Computed values

Within harmonic transition-state theory on r2SCAN+rVV10//rev-vdW-DF2, the reaction CCHCHCHC* + O* → CCHCHCC* + OH* on Mo(110) (remark: the same calculation in rev-vdW-DF2 missed its lab check on barriers) is found to have a log10 of the forward rate constant in site⁻¹ s⁻¹ at 200 °C and unit coverages of -4.5, a log10 of the forward rate constant in site⁻¹ s⁻¹ at 300 °C and unit coverages of -1.4, a log10 of the forward rate constant in site⁻¹ s⁻¹ at 400 °C and unit coverages of 0.7 and a log10 kb (s⁻¹ per site, unit coverages) at 300 °C of 4.3.